Calculated properties

[transition-state theory on r²SCAN+rVV10] OH-terminated amorphous SiO₂ (4.1 OH nm⁻²), MoCl5 adsorbed on a full inhibitor layer of (tert-butyl)(dimethylamino)dimethylsilane (bound by SiMe2(tBu)(NMe2) + H* → SiC6H15* + C2H7N; 2.1 per nm²), 1.45 nm² supercell, gas pressure 10 Pa (remark: not checked against measurements; one patch of a glass that a learned potential made; the slab has a lower form; with estimated vibrations): common logarithm of the fraction of sites occupied by the intact molecule at equilibrium at 400 °C, disregarding reactions = -8.2
[transition-state theory on optB88-vdW//r²SCAN+rVV10] clean W(110) surface, HfCl4 adsorbed on a full inhibitor layer of diethyl disulfide (bound by Et2S2 → 2 C2H5S*; 2.7 per nm²), less one molecule per cell,, 1.48 nm² supercell, gas pressure 10 Pa (remark: not checked against measurements; it binds more strongly between the inhibitors; with estimated vibrations): common logarithm of the fraction of sites occupied by the intact molecule at equilibrium at 250 °C, disregarding reactions = -6.6
[transition-state theory on ωB97M-V//r²SCAN+rVV10] amorphous Si₃N₄, surface groups: 4.3 NH₂/nm² + 4.3 NH/nm², (1-ethyl-1,4-cyclohexadiene)(ethylbenzene)ruthenium adsorbed, 1.16 nm² supercell, gas pressure 10 Pa (remark: not checked against measurements; crowded by its periodic images; one patch of a glass that a learned potential made; the slab has a lower form): common logarithm of the fraction of sites occupied by the intact molecule at equilibrium at 250 °C, disregarding reactions = -4.2